Relaxed structures from a DFT study of Cu on Zn's site at the threading mixed (a+c) dislocation in ZnO (P63mc)

They can include metastable forms and reference structures, such as a clean host or a free molecule. Learned potentials proposed many of the starting structures, and made any amorphous part.

The defect in the dipole's cell (CuO336Zn335, charge -1), relaxed in r2SCAN:
672
Lattice="19.4025 -19.5811 2.2742 19.1206 19.5811 -3.3933 0 0 10.4225" pbc="T T T"
O 17.096 12.112 -2.021
O 23.555 12.13 -2.003
O 15.594 15.002 -1.965
O 20.344 12.116 -1.943
Zn 28.357 7.481 -1.763
O 18.888 14.923 -1.83
O 22.133 14.935 -1.823
Zn 13.817 10.291 -1.666
Zn 26.723 10.245 -1.615
O 17.65 17.727 -1.611
O 20.867 17.718 -1.608
Zn 15.463 13.078 -1.471
Zn 26.882 4.742 -1.361
Zn 25.147 7.487 -1.432
Zn 17.022 10.213 -1.435
Zn 20.272 10.231 -1.362
Zn 23.503 10.259 -1.411
Zn 25.18 13.056 -1.408
Zn 18.692 7.417 -1.325
Zn 21.945 7.462 -1.304
Zn 18.715 13.017 -1.307
Zn 21.958 13.041 -1.295
Zn 23.735 4.684 -1.15
Zn 17.248 15.823 -1.187
Zn 20.515 4.666 -1.111
Zn 20.512 15.822 -1.13
Zn 35.743 0.899 -0.974
Zn 32.54 1.284 -0.952
Zn 28.881 2.095 -1.024
Zn 25.752 1.915 -0.907
Zn 19.268 18.616 -0.892
Zn 19.359 1.901 -0.823
Zn 22.559 1.901 -0.834
Zn 30.66 -0.535 -0.741
O 32.906 4.763 -0.656
Zn 21.33 -0.892 -0.485
Zn 24.529 -0.889 -0.514
Zn 27.7 -0.838 -0.528
O 8.454 1.941 -0.515
O 11.654 1.884 -0.533
Zn 34.594 3.75 -0.427
O 7.22 4.707 -0.285
Zn 26.584 -3.666 -0.167
Zn 13.013 0.558 -0.218
O 31.694 -4.399 -0.135
O 10.551 4.625 -0.127
O 9.029 7.479 -0.083
Zn 29.872 -3.544 0.025
Zn 3.649 0.913 0.031
Zn 6.849 0.93 0.013
Zn 10.03 0.875 -0.001
O 29.877 4.762 0.034
O 10.694 10.323 0.056
Zn 28.386 -6.428 0.154
Zn 17.033 -3.748 0.157
Zn 5.587 3.732 0.248
O 12.305 7.388 0.166
O 28.265 7.526 0.203
Zn 8.835 3.714 0.307
O 13.867 10.31 0.33
Zn 31.576 3.971 0.436
O 13.956 4.403 0.351
Zn 7.366 6.541 0.437
O 26.66 10.29 0.354
Zn 31.621 -6.322 0.463
Zn 12.127 3.574 0.513
O 15.471 7.361 0.48
O 25.112 7.486 0.536
O 15.507 13.116 0.519
O 12.349 -4.735 0.65
O 26.851 4.709 0.606
Zn 10.598 6.47 0.602
Zn 29.936 6.623 0.628
O 17.055 10.231 0.552
O 20.271 10.245 0.616
O 23.478 10.287 0.56
O 25.126 13.114 0.565
Zn 15.581 -6.585 0.698
O 33.827 -1.724 0.673
O 18.717 7.395 0.657
O 21.942 7.44 0.668
O 18.725 13.053 0.674
O 21.937 13.085 0.679
O 10.746 -7.498 0.81
O 17.248 4.541 0.771
O 23.743 4.644 0.824
Zn 12.235 9.283 0.792
Zn 28.327 9.378 0.819
O 17.267 15.883 0.802
Zn 33.329 -3.643 0.87
O 28.961 1.973 0.949
O 20.532 4.613 0.873
Zn 13.828 6.327 0.935
O 20.493 15.882 0.853
Zn 14.005 -9.362 0.954
O 35.757 0.998 1.011
O 32.569 1.356 1.02
Zn 13.803 12.201 0.957
Zn 14.051 -3.929 1.056
O 22.588 1.84 1.149
O 25.793 1.852 1.077
Zn 26.764 6.601 1.086
Zn 15.405 9.267 1.068
Zn 25.107 9.355 1.125
O 19.235 18.685 1.087
O 7.593 -7.472 1.187
Zn 12.424 -6.598 1.231
O 9.298 -4.694 1.217
O 30.616 -0.56 1.212
O 16.168 1.71 1.183
O 19.379 1.822 1.163
Zn 28.488 3.847 1.17
Zn 17.079 6.47 1.25
Zn 18.663 9.292 1.248
Zn 17.073 12.1 1.199
Zn 23.56 12.126 1.238
Zn 15.564 14.95 1.243
Zn 23.566 6.543 1.317
Zn 21.895 9.327 1.26
Zn 20.342 12.091 1.304
Zn 10.815 -9.352 1.41
O 27.719 -0.923 1.444
Zn 35.491 -0.929 1.407
Zn 15.583 3.62 1.356
Zn 20.345 6.523 1.363
Zn 18.874 14.878 1.399
Zn 22.117 14.9 1.411
O 6.2 -4.636 1.47
O 11.328 -1.955 1.52
O 21.349 -0.968 1.499
O 24.556 -0.959 1.466
Zn 25.364 3.741 1.477
O 34.525 3.878 1.53
O 14.922 -1.388 1.557
O 18.125 -1.029 1.563
Zn 32.499 -0.635 1.581
Zn 18.901 3.722 1.551
Zn 22.161 3.734 1.575
Zn 17.637 17.658 1.615
Zn 20.847 17.672 1.622
Zn 9.25 -6.581 1.708
O 8.164 -1.827 1.659
O 12.969 0.582 1.738
Zn 10.947 -3.845 1.771
O 23.36 -3.753 1.788
O 26.626 -3.746 1.824
O 4.96 -1.833 1.751
Zn 27.453 1.006 1.787
Zn 30.691 1.5 1.792
Zn 34.228 1.959 1.818
O 20.139 -3.764 1.87
Zn 17.826 0.901 1.928
Zn 21.001 0.944 1.898
Zn 24.215 0.952 1.86
O 20.135 -14.893 2.048
O 23.355 -14.883 1.965
O 21.907 -6.548 2.043
O 25.151 -6.535 2.012
O 29.96 -3.645 2.031
O 10.047 0.949 1.972
O 3.671 0.959 2.012
O 6.877 0.982 1.992
O 21.9 -12.116 2.125
O 25.147 -12.095 2.089
O 23.571 -9.325 2.109
O 26.834 -9.297 2.146
O 28.424 -6.471 2.143
O 16.97 -3.888 2.118
Zn 7.821 -3.718 2.091
Zn 14.854 0.627 2.107
O 20.342 -9.345 2.224
O 18.696 -6.596 2.24
Zn 4.625 -3.724 2.228
Zn 22.97 -1.851 2.213
Zn 26.171 -1.839 2.208
Zn 29.4 -1.72 2.172
O 5.61 3.779 2.232
Zn 19.844 -18.698 2.348
O 16.978 -14.835 2.261
O 18.691 -12.097 2.304
Zn 19.771 -1.86 2.279
Zn 13.047 -1.457 2.342
Zn 9.824 -0.976 2.347
O 31.381 3.674 2.285
O 8.876 3.779 2.297
Zn 16.587 -1.977 2.379
Zn 6.583 -0.923 2.429
O 7.386 6.58 2.421
O 17.115 -9.337 2.502
O 31.679 -6.323 2.467
Zn 21.774 -4.645 2.534
Zn 24.994 -4.626 2.501
Zn 3.357 -0.941 2.477
O 12.206 3.672 2.517
Zn 21.767 -15.882 2.553
O 15.484 -12.084 2.644
Zn 28.288 -4.543 2.617
Zn 33.053 4.64 2.601
O 10.636 6.505 2.591
O 29.853 6.526 2.596
Zn 18.581 -15.907 2.68
Zn 23.538 -13.058 2.686
Zn 25.205 -10.232 2.74
Zn 23.543 -7.441 2.685
Zn 26.785 -7.401 2.719
O 15.492 -6.553 2.663
Zn 18.636 -4.696 2.718
Zn 11.732 1.74 2.685
Zn 2.072 1.85 2.739
Zn 5.279 1.881 2.707
Zn 8.491 1.873 2.716
Zn 20.325 -13.08 2.789
Zn 21.985 -10.267 2.785
Zn 28.443 -10.224 2.837
Zn 20.355 -7.473 2.807
O 12.269 9.286 2.788
O 28.262 9.318 2.787
O 13.919 -9.314 2.92
Zn 30.035 -7.351 2.915
O 13.851 -3.673 2.911
O 33.405 -3.569 2.878
Zn 7.238 4.676 2.939
O 13.876 6.322 2.938
Zn 17.152 -13.046 3.045
Zn 18.783 -10.26 2.98
Zn 31.592 -4.401 3.046
O 13.853 12.2 2.959
O 12.31 -12.057 3.122
Zn 17.168 -7.474 3.104
O 28.356 3.702 3.14
Zn 10.535 4.583 3.084
O 26.692 6.521 3.055
Zn 9.008 7.475 3.135
O 15.429 9.248 3.062
O 25.08 9.321 3.093
O 12.335 -6.512 3.2
Zn 15.508 -4.665 3.209
O 17.098 6.409 3.237
O 18.626 9.222 3.214
O 21.911 9.288 3.204
O 17.099 12.11 3.191
O 23.568 12.133 3.21
O 15.593 15.002 3.246
Zn 15.593 -10.252 3.33
Zn 30.047 4.697 3.281
O 20.339 6.459 3.342
O 23.53 6.475 3.29
Zn 10.654 10.332 3.27
O 20.375 12.168 3.265
O 10.732 -9.287 3.377
O 35.461 -0.861 3.385
O 15.64 3.532 3.362
Zn 12.244 7.379 3.374
Zn 28.355 7.482 3.448
O 18.885 14.926 3.384
O 22.143 14.947 3.388
Zn 13.989 -13 3.489
O 32.426 -0.595 3.545
O 18.905 3.645 3.541
O 25.289 3.648 3.451
Zn 13.845 4.404 3.531
Zn 13.815 10.292 3.545
Zn 14.006 -7.473 3.567
O 22.126 3.651 3.556
Zn 26.724 10.248 3.597
O 17.649 17.729 3.6
O 20.867 17.719 3.604
O 9.166 -6.507 3.677
O 10.808 -3.71 3.736
Zn 15.417 7.357 3.689
Zn 15.467 13.077 3.739
Zn 12.406 -10.221 3.78
O 24.146 0.861 3.842
O 27.362 0.902 3.776
O 30.609 1.343 3.762
O 34.225 2.084 3.792
Zn 26.88 4.743 3.85
Zn 25.139 7.491 3.775
Zn 17.031 10.208 3.775
Zn 23.479 10.259 3.799
Zn 25.189 13.057 3.803
Zn 12.514 -4.679 3.898
Zn 33.818 -1.861 3.883
O 17.783 0.824 3.905
O 20.953 0.859 3.878
Zn 18.693 7.399 3.892
Zn 21.933 7.482 3.905
Cu 20.193 10.268 3.877
Zn 18.729 13.006 3.9
Zn 21.977 13.05 3.922
Zn 17.209 4.591 3.982
Zn 17.247 15.823 4.024
Zn 10.839 -7.455 4.056
O 7.735 -3.637 4.063
O 14.775 0.568 4.066
Zn 20.518 4.658 4.1
Zn 23.734 4.682 4.06
Zn 20.513 15.82 4.077
O 4.573 -3.658 4.205
O 22.922 -1.925 4.193
O 26.129 -1.919 4.187
O 29.315 -1.873 4.163
Zn 35.744 0.896 4.237
Zn 28.882 2.095 4.187
O 19.857 -18.64 4.33
O 19.72 -1.938 4.257
O 12.96 -1.325 4.305
O 9.734 -0.884 4.334
Zn 32.54 1.283 4.259
Zn 25.752 1.914 4.305
Zn 19.267 18.616 4.318
Zn 7.629 -7.462 4.431
O 16.589 -2.106 4.356
O 6.513 -0.847 4.41
Zn 16.153 1.847 4.394
Zn 19.359 1.898 4.389
Zn 22.56 1.897 4.378
O 21.775 -15.834 4.533
Zn 9.328 -4.724 4.463
O 21.714 -4.692 4.509
O 24.964 -4.668 4.484
O 3.308 -0.874 4.457
Zn 30.66 -0.535 4.47
O 28.293 -4.593 4.616
O 32.907 4.762 4.555
O 18.569 -15.838 4.655
O 23.538 -13.022 4.665
O 25.206 -10.216 4.721
O 23.518 -7.451 4.662
O 26.795 -7.41 4.706
O 18.54 -4.759 4.685
Zn 6.193 -4.661 4.71
Zn 21.33 -0.894 4.727
Zn 24.53 -0.89 4.697
Zn 27.7 -0.838 4.683
O 2.025 1.908 4.717
O 5.237 1.938 4.686
O 8.453 1.94 4.696
O 11.654 1.883 4.678
O 20.304 -13.041 4.764
O 21.959 -10.25 4.759
O 28.469 -10.209 4.827
O 20.294 -7.487 4.777
Zn 11.248 -2.078 4.761
Zn 14.892 -1.307 4.788
Zn 18.11 -0.916 4.786
Zn 34.595 3.749 4.784
O 18.73 -10.25 4.949
O 30.085 -7.354 4.916
Zn 8.127 -1.88 4.889
O 7.219 4.706 4.926
O 17.101 -13.003 5.01
Zn 23.34 -3.685 5.015
Zn 26.584 -3.667 5.044
Zn 4.932 -1.874 4.98
Zn 13.012 0.556 4.993
Zn 18.28 -17.741 5.099
O 17.076 -7.512 5.071
O 31.694 -4.398 5.076
Zn 20.142 -3.681 5.103
O 10.55 4.625 5.085
O 9.028 7.479 5.128
Zn 23.395 -14.916 5.198
Zn 25.137 -6.483 5.243
O 15.351 -4.775 5.165
Zn 29.872 -3.543 5.236
Zn 3.649 0.911 5.242
Zn 6.849 0.929 5.223
Zn 10.03 0.874 5.21
O 29.878 4.761 5.245
Zn 20.2 -14.934 5.287
Zn 25.157 -12.097 5.319
O 15.512 -10.273 5.296
Zn 23.582 -9.298 5.344
Zn 21.917 -6.493 5.279
O 10.691 10.323 5.267
Zn 21.939 -12.121 5.363
Zn 26.819 -9.274 5.372
Zn 28.386 -6.427 5.365
Zn 17.034 -3.749 5.369
O 12.303 7.388 5.378
O 28.267 7.526 5.414
Zn 17.076 -14.896 5.507
O 13.891 -13.049 5.453
Zn 18.762 -12.115 5.548
Zn 20.382 -9.321 5.466
O 13.901 -7.522 5.532
Zn 18.737 -6.54 5.485
Zn 5.587 3.731 5.459
Zn 8.835 3.713 5.518
O 13.86 10.311 5.542
Zn 31.577 3.968 5.647
O 13.955 4.402 5.562
Zn 7.365 6.541 5.649
O 26.663 10.293 5.567
O 12.32 -10.271 5.746
Zn 17.185 -9.348 5.745
Zn 31.621 -6.321 5.674
Zn 12.127 3.573 5.724
O 15.467 7.361 5.69
O 25.115 7.486 5.745
O 15.503 13.118 5.73
O 26.852 4.709 5.817
Zn 10.596 6.469 5.813
Zn 29.937 6.622 5.838
O 17.041 10.235 5.764
O 23.477 10.288 5.779
O 25.127 13.116 5.777
Zn 15.575 -12.136 5.888
Zn 15.582 -6.585 5.909
O 12.351 -4.734 5.861
O 33.827 -1.724 5.884
O 18.711 7.396 5.88
O 21.942 7.446 5.888
O 20.252 10.263 5.874
O 18.714 13.068 5.884
O 21.937 13.094 5.901
O 10.749 -7.497 6.021
O 17.247 4.54 5.984
O 23.743 4.643 6.036
Zn 12.231 9.283 6.003
Zn 28.328 9.378 6.03
O 17.261 15.891 6.014
Zn 33.329 -3.643 6.081
O 20.532 4.614 6.085
Zn 13.826 6.327 6.144
O 20.492 15.887 6.062
Zn 14.005 -9.362 6.165
O 35.756 0.998 6.222
O 32.569 1.357 6.231
O 28.961 1.972 6.16
Zn 13.8 12.203 6.167
Zn 14.052 -3.928 6.267
O 25.793 1.852 6.289
Zn 26.765 6.601 6.295
Zn 15.395 9.266 6.275
Zn 25.108 9.354 6.326
O 19.234 18.688 6.298
Zn 12.414 -12.117 6.367
O 7.6 -7.47 6.397
Zn 12.426 -6.598 6.442
O 9.301 -4.693 6.427
O 30.616 -0.56 6.423
O 16.168 1.709 6.395
O 19.379 1.822 6.375
O 22.588 1.84 6.362
Zn 28.488 3.847 6.381
Zn 18.649 9.296 6.438
Zn 21.88 9.337 6.439
Zn 17.07 12.104 6.407
Zn 23.56 12.129 6.447
Zn 17.072 6.467 6.458
Zn 23.568 6.543 6.518
Zn 20.332 12.112 6.493
Zn 15.562 14.952 6.454
Zn 10.815 -9.351 6.62
Zn 35.49 -0.928 6.618
Zn 15.581 3.619 6.567
Zn 20.344 6.523 6.57
Zn 18.87 14.891 6.604
Zn 22.118 14.912 6.621
O 6.205 -4.634 6.681
O 11.329 -1.954 6.731
O 21.348 -0.968 6.71
O 24.556 -0.959 6.678
O 27.719 -0.923 6.655
Zn 25.364 3.741 6.687
O 34.525 3.878 6.741
O 14.922 -1.389 6.768
O 18.124 -1.029 6.775
Zn 32.499 -0.635 6.793
Zn 18.901 3.722 6.762
Zn 22.161 3.734 6.787
Zn 17.635 17.663 6.826
Zn 20.846 17.676 6.832
Zn 9.254 -6.58 6.92
O 8.166 -1.825 6.87
O 12.969 0.581 6.949
Zn 10.95 -3.844 6.982
O 23.359 -3.753 6.999
O 26.626 -3.746 7.036
O 4.963 -1.827 6.961
Zn 27.453 1.006 6.998
Zn 30.691 1.499 7.003
Zn 34.228 1.96 7.029
O 18.229 -17.672 7.075
O 20.139 -3.764 7.082
Zn 17.826 0.901 7.14
Zn 21 0.943 7.109
Zn 24.215 0.952 7.071
O 23.355 -14.884 7.176
O 25.15 -6.535 7.223
O 29.959 -3.645 7.242
O 3.671 0.96 7.223
O 6.877 0.984 7.203
O 10.048 0.95 7.183
O 20.135 -14.893 7.259
O 21.899 -12.117 7.336
O 25.147 -12.096 7.3
O 23.57 -9.325 7.32
O 21.907 -6.548 7.254
O 16.97 -3.889 7.33
Zn 7.825 -3.717 7.302
Zn 14.854 0.626 7.318
O 20.342 -9.345 7.435
O 26.833 -9.297 7.357
O 28.423 -6.471 7.354
Zn 4.632 -3.718 7.439
Zn 22.97 -1.851 7.425
Zn 26.171 -1.839 7.419
Zn 29.4 -1.72 7.384
O 5.61 3.78 7.444
O 16.979 -14.836 7.472
O 18.691 -12.098 7.515
O 18.696 -6.597 7.452
Zn 19.771 -1.861 7.49
O 31.381 3.674 7.497
O 8.876 3.78 7.508
Zn 19.845 -18.7 7.56
Zn 16.587 -1.978 7.59
Zn 13.047 -1.457 7.554
Zn 9.825 -0.975 7.558
Zn 6.585 -0.921 7.641
O 7.386 6.58 7.632
O 17.115 -9.337 7.713
O 31.677 -6.322 7.678
Zn 21.774 -4.645 7.746
Zn 24.994 -4.626 7.712
Zn 3.357 -0.94 7.688
O 12.207 3.672 7.729
Zn 21.767 -15.883 7.764
Zn 28.288 -4.543 7.828
Zn 33.053 4.641 7.812
O 10.636 6.505 7.802
O 29.854 6.526 7.807
Zn 18.582 -15.908 7.891
Zn 23.537 -13.058 7.898
O 15.484 -12.085 7.855
Zn 23.543 -7.441 7.896
Zn 26.784 -7.401 7.93
O 15.492 -6.553 7.874
Zn 18.636 -4.696 7.929
Zn 11.732 1.74 7.896
Zn 2.071 1.85 7.95
Zn 5.279 1.881 7.918
Zn 8.491 1.874 7.927
Zn 20.325 -13.081 8
Zn 21.985 -10.268 7.996
Zn 25.204 -10.233 7.951
Zn 28.441 -10.224 8.049
Zn 20.355 -7.473 8.019
O 12.272 9.285 8
O 28.261 9.316 7.998
O 13.919 -9.314 8.132
Zn 30.033 -7.351 8.126
O 13.851 -3.673 8.122
O 33.403 -3.568 8.089
O 13.877 6.323 8.149
Zn 18.783 -10.26 8.192
Zn 7.238 4.676 8.15
O 13.853 12.198 8.17
Zn 17.152 -13.047 8.256
O 12.312 -12.057 8.333
Zn 17.168 -7.475 8.316
Zn 31.59 -4.401 8.257
Zn 10.535 4.583 8.295
O 26.695 6.519 8.266
Zn 9.008 7.475 8.347
O 15.435 9.247 8.273
O 25.078 9.315 8.298
O 12.335 -6.512 8.411
Zn 15.508 -4.665 8.421
O 28.357 3.701 8.351
O 17.104 6.424 8.448
O 18.663 9.272 8.43
O 21.891 9.299 8.428
Zn 15.593 -10.253 8.541
Zn 30.047 4.697 8.492
O 20.337 6.471 8.55
O 23.535 6.479 8.494
Zn 10.655 10.331 8.481
O 10.733 -9.287 8.589
O 35.459 -0.857 8.596
O 15.644 3.538 8.574
Zn 12.244 7.379 8.586
Zn 13.989 -13.001 8.7
O 25.289 3.65 8.662
Zn 13.845 4.404 8.743
Zn 14.006 -7.473 8.779
O 32.425 -0.594 8.756
O 18.906 3.65 8.752
O 22.125 3.657 8.768
O 9.167 -6.505 8.888
O 10.808 -3.708 8.947
Zn 15.413 7.356 8.904
Zn 12.406 -10.221 8.992
O 27.361 0.902 8.988
O 30.609 1.343 8.974
O 34.223 2.086 9.004
Zn 12.514 -4.679 9.11
Zn 33.817 -1.86 9.094
O 17.784 0.826 9.116
O 20.952 0.862 9.089
O 24.145 0.862 9.053
Zn 17.212 4.601 9.193
Zn 10.84 -7.455 9.267
O 7.736 -3.635 9.275
O 14.776 0.571 9.278
O 4.577 -3.653 9.417
O 22.922 -1.924 9.404
O 26.129 -1.918 9.398
O 29.314 -1.873 9.374
O 19.857 -18.639 9.541
O 19.72 -1.937 9.468
O 12.961 -1.324 9.517
O 9.735 -0.883 9.545
Zn 7.63 -7.46 9.644
O 16.59 -2.105 9.567
O 6.515 -0.845 9.622
Zn 16.154 1.851 9.604
O 21.775 -15.833 9.744
Zn 9.329 -4.723 9.675
O 21.714 -4.691 9.721
O 24.964 -4.667 9.696
O 3.309 -0.872 9.668
O 28.293 -4.593 9.827
O 18.569 -15.837 9.866
O 23.538 -13.021 9.876
O 25.207 -10.216 9.932
O 23.518 -7.451 9.873
O 26.795 -7.41 9.917
O 18.54 -4.758 9.897
Zn 6.194 -4.659 9.921
O 2.024 1.91 9.928
O 5.237 1.939 9.898
O 20.304 -13.04 9.975
O 21.959 -10.25 9.97
O 28.47 -10.209 10.038
O 20.294 -7.487 9.988
Zn 11.249 -2.077 9.973
Zn 14.893 -1.305 10.001
Zn 18.11 -0.914 9.997
O 30.085 -7.354 10.128
Zn 8.127 -1.879 10.101
O 17.101 -13.003 10.221
O 18.73 -10.25 10.16
Zn 23.34 -3.685 10.226
Zn 4.933 -1.87 10.193
Zn 18.28 -17.741 10.31
O 17.076 -7.512 10.283
Zn 20.142 -3.68 10.314
Zn 23.395 -14.915 10.409
O 15.351 -4.775 10.376
Zn 20.2 -14.934 10.498
Zn 25.157 -12.097 10.53
O 15.511 -10.273 10.508
Zn 21.917 -6.493 10.49
Zn 25.137 -6.482 10.454
Zn 21.939 -12.121 10.574
Zn 23.582 -9.298 10.555
Zn 26.819 -9.274 10.583
Zn 17.076 -14.896 10.718
O 13.892 -13.049 10.664
Zn 20.382 -9.32 10.677
O 13.899 -7.522 10.744
Zn 18.736 -6.54 10.696
Zn 18.762 -12.114 10.759
O 12.319 -10.271 10.958
Zn 17.184 -9.348 10.957
Zn 15.575 -12.135 11.1
Zn 12.414 -12.117 11.578
O 18.228 -17.671 12.287
